First-principles data

Q: What does optB88-vdW//rev-vdW-DF2 give for the reaction SiClN(CH3)2* → N(CH3)2* + SiCl* on Si-terminated HfSi(210) (axes b < c < a) (remark: not checked against measurements)?
A: The surface reaction energy ΔE, each adsorbate in its own cell is 0.42 eV.